Task: estimate the DFT-PBEsol result for D019 WCo3 in P63/mmc, no. 194 ((0001) biaxial strain, ε∥ = -3%, ε⊥ = 0).
Answer: lowest optical phonon at the zone centre (negative if imaginary) 122.3 cm⁻¹

Task: estimate the DFT-PBEsol result for the potassium lithium beryllium antimonide KLiBe2Sb2 in P-3m1, no. 164.
Answer: lowest optical phonon at the zone centre (negative if imaginary) 46.79 cm⁻¹

Task: estimate the PET-OMat-S (machine-learned potential) result for the W-Pd compound WPd3 in I4/mmm, no. 139 (P = 5 GPa).
Answer: lowest optical phonon at the zone centre (negative if imaginary) 120.9 cm⁻¹

Task: estimate the PET-MAD-S 1.6 (machine-learned potential) result for Pb6 S3 Se2 Te1 in C2/m, no. 12.
Answer: lowest optical phonon at the zone centre (negative if imaginary) 27.58 cm⁻¹

Task: estimate the DFT-r2SCAN result for the francium copper chloride Fr2CuCl5 in P4/mmm, no. 123.
Answer: lowest optical phonon at the zone centre (negative if imaginary) 38.86 cm⁻¹

Q: What does PET-OMAD-S (machine-learned potential) give for Sc2ZnAl3 in P63/mmc?
A: The lowest optical phonon at the zone centre (negative if imaginary) is 88.96 cm⁻¹.

Q: What does DFT-r2SCAN give for Au2 S3 Se1 Sn1 Zn1 in P1, no. 1?
A: The lowest optical phonon at the zone centre (negative if imaginary) is 43.31 cm⁻¹.

Task: estimate the HISS+SOC result for CdInAlTe4 in I-4.
Answer: lowest optical phonon at the zone centre (negative if imaginary) 52.18 cm⁻¹

Task: estimate the DFT-PBEsol result for rock-salt CdSe (+2.4% (110) biaxial strain).
Answer: lowest optical phonon at the zone centre (negative if imaginary) 58.33 cm⁻¹

Q: What does PET-MAD-S 1.6+D3(BJ) (machine-learned potential) give for the potassium zinc aluminum sulfide KZn2AlS4 in I-42m, no. 121?
A: The lowest optical phonon at the zone centre (negative if imaginary) is 80.92 cm⁻¹.

Q: What does MACE-MPA-0 (machine-learned potential) give for BeZn4SSe4 in R3m?
A: The lowest optical phonon at the zone centre (negative if imaginary) is 39.83 cm⁻¹.

Q: What does DFT-HSE06 give for the calcium zinc oxide Ca2ZnO3 in Immm, no. 71?
A: The lowest optical phonon at the zone centre (negative if imaginary) is -164.0 cm⁻¹.

Q: What does DFT-PBEsol give for the gallium oxide GaO in Immm, no. 71?
A: The lowest optical phonon at the zone centre (negative if imaginary) is 150.8 cm⁻¹, the mean lattice thermal conductivity at 300 K is 15.94 W/(m K) and the mean lattice thermal conductivity at 300 K with a single isotope of each element is 16.05 W/(m K).

Q: What does DFT-HSE06 give for Al3Ru2 in P-3m1?
A: The lowest optical phonon at the zone centre (negative if imaginary) is 146.2 cm⁻¹.

Task: estimate the DFT-r2SCAN result for K1 Na2 O3 P1 S1 in Cm, no. 8 ((001) biaxial strain, ε∥ = -1.5%, ε⊥ = 0).
Answer: lowest optical phonon at the zone centre (negative if imaginary) 93.70 cm⁻¹, mean electronic relative permittivity 2.671 and long-wavelength refractive index (mean over directions) 1.634

Q: What does Stillinger-Weber (force field) give for Zn2CdHgS3Se in Pm?
A: The lowest optical phonon at the zone centre (negative if imaginary) is 65.40 cm⁻¹.